Compound; Symmetry; Theory; Average volume per atom [Å3/atom]
CdFeSnO4; Imma; r2SCAN+U; 13
ScYLa2; C2/m, monoclinic; r²SCAN; 32
Hf3CrTe8; R-3m, rhombohedral; r2SCAN+rVV10; 30
RhHo2Ge2; C2/m, monoclinic; r²SCAN; 20